First-principles data

Compound & Space group & System & Method & Remark & Result \\
\hline
GeC & P2/m & - & DFT (r2SCAN) & - & volume 16.2 Å³/atom \\
Au2Cu3 (110) surface & I4/mmm & thickness t = 8.6 Å & DFT (PBEsol) & - & work function φ 5.04 eV \\
TiNiCu2 (001) surface & P4/nmm & thickness t = 10.4 Å & DFT (PBEsol) & - & surface energy 2.32 J m-2 \\
TaRu3Si2 & P4/mmm & - & DFT (PBEsol) & - & lowest q = 0 optical phonon frequency ν_opt (minus sign if imaginary) 47.27 cm⁻¹ \\
YSc3In2N6 & P-3m1 & neutral missing nitrogen atom (next to 3 In and 3 Sc), 36-site supercell, all Δμ = 0 relative to the elemental phases & SevenNet-l3i5 (machine-learned potential) & - & E_form 1.80 eV \\
Fe8Si & I4/mmm & - & DFT (PBEsol) & doubtful & incompressibility 192 GPa \\
RuCoNi2 (11-20) surface & P-6m2 & thickness t = 3.8 Å & hybrid DFT (HSE06) & doubtful: the run may have ended in a false, metastable or unconverged electronic or spin state & net spin moment 1.46 μB per atom \\
nickel monoselenide (001) surface & P42/mnm & thickness t = 10.7 Å & DFT (PBEsol) & - & work function φ 4.94 eV \\
BaSn5Te6 (010) surface & C2/m & thickness t = 20.4 Å & rev-vdW-DF2 & - & EA 4.42 eV \\
AgNCO & R-3 & cobalt-for-silver substitution, substitution level 1/6 & hybrid DFT (HSE06) & - & computed widest band gap in the vicinity of the Fermi level 2.741 eV; computed highest occupied to lowest unoccupied eigenvalue gap 2.741 eV; net magnetic moment of the simulation cell (spin only) 2 Bohr magnetons; maximum spin magnetic moment on a single atom 1.925 Bohr magnetons \\
Hf6PtBi & Pm-3 & neutral bismuth on the hafnium site, 32 atoms/cell & DFT (PBEsol) & - & near-Fermi-level density of states (DOS, window half-width ≈ 0.4 eV) 0.827 states/eV per atom \\
Ni2AuIn & P4/mmm & neutral missing nickel atom, 32 atoms/cell & rMS-RPBEl & doubtful: the average over energy may be far from the value at the Fermi level itself, and can even change the other way & near-Fermi-level density of states (DOS, window half-width ≈ 0.4 eV) 0.609 states/eV per atom \\
Ba2Cu2HfS5 (010) surface & C2/m & thickness t = 5.8 Å & DFT (PBEsol) & - & surface energy 0.77 J m-2 \\
Sc6OsTe2 & P-62m & Br substituting for Te, 1 in 6 & DFT (r2SCAN) & - & near-Fermi-level density of states (DOS, window half-width ≈ 0.4 eV) 0.872 states/eV per atom \\
ZrTi2O6 & C2 & neutral O vacancy (site 2 of 3), 36-atom cell, from the pure elements & DFT (r2SCAN) & doubtful: it includes the strain energy of another functional's geometry & E_form 6.14 eV \\
In4GaAsSb4 & Imm2 & - & hybrid DFT (HSE06) & - & computed bandgap energy 0.16 eV \\
Zr2Co3Al & P63/mmc & platinum-for-cobalt substitution, Pt doping level: 5.56% & r2SCAN+SOC & doubtful: the average over energy may be far from the value at the Fermi level itself, and can even change the other way & near-Fermi-level density of states (DOS, window half-width ≈ 0.4 eV) 0.860 states/eV per atom \\
rhombohedral BiFeO3 & R3c & P substituting for Bi, 1 in 8 & r2SCAN+rVV10 & - & net magnetic moment of the simulation cell (spin only) 0.000 Bohr magnetons; maximum spin magnetic moment on a single atom 3.895 Bohr magnetons \\
PtNiZn3 (010) surface & C2/c & thickness t = 13.6 Å & hybrid DFT (HSE06) & - & work function φ 3.65 eV \\
VTaCSi & P-3m1 & boron-for-carbon substitution (next to 6 V), substitution level 1/8 & DFT (r2SCAN) & - & substitutional energy 0.29 eV \\
Zr2AuAl2 & P4/mbm & - & DFT (PBEsol) & - & volume 18.4 Å³/atom \\
NbCrP & P-62m & - & MACE-MPA-0 (machine-learned potential) & - & elastic constant C44 139.6 GPa; Poisson's ratio (Voigt–Reuss–Hill average) 0.321; v_L (polycrystal) 7.491 km/s; transverse elastic wave velocity in the polycrystal 3.850 km/s; θ_D from the mean sound velocity 542.1 K \\
Pd3Al & P4/mbm & zinc-for-aluminum substitution, substitution level 1/8 & DFT (r2SCAN) & - & near-Fermi-level density of states (DOS, window half-width ≈ 0.4 eV) 0.591 states/eV per atom \\
Y4O & Pm-3m & neutral missing yttrium atom (12-fold site), 35 atoms/cell & TM & - & near-Fermi-level density of states (DOS, window half-width ≈ 0.4 eV) 1.177 states/eV per atom \\